According to PBEsol, YTh3Cr8Al6C6 (Cm) has a volumetric mass density of 7.10 g/cm3, an energy above the convex hull of competing phases of 17 meV per atom and a density of states at the Fermi level of 0.69 per eV per atom.
According to r2SCAN, rhombohedral Li3GeS2 (R-3m) has a magnetic moment per atom of 0.0 μB per atom.
At the r2SCAN level, TiC10 (Cmmm) shows a largest local moment of 1.00 μB, a magnetisation μ_0M of 0.00 T, an absolute value of the spin polarization at E_F of 0.00 % and an E(lowest non-FM order) − E(FM) of -48 meV per magnetic atom.
At the r2SCAN level, ferroelectric orthorhombic zirconium(IV) oxide(210) surface shows a γ_surf of 1.4 J/m^2. As measured, ZrO2 (monoclinic, P21/c) has a mean surface energy of 2.9 J/m² (surface enthalpy, hydrated surface, averaged over facets, calorimetry on nanoparticles).
At the r2SCAN level, La3WN5 (P4/ncc) (no spin) shows a calculated energy gap of 1.4 eV.
At the r2SCAN level, tetragonal ThCr2Si2 (I4/mmm) shows a volumetric mass density of 7.25 g/cm3, an energy above the convex hull of competing phases of -167 meV per atom, an E_coh of 5.02 eV per atom and a density of states at the Fermi level of 0.33 per eV per atom. As measured, it has a density of 7.53 g/cm³ (ThCr2Si2 type, X-ray density, X-ray diffraction).
At the HSE06 with spin-orbit coupling level, trigonal KBiTe (P-3m1) shows a calculated energy gap of 0.6 eV.
At the rev-vdW-DF2 level, trigonal LiTi2S3Cl3 (P-31m) shows a volume per atom of 20 Å3/atom.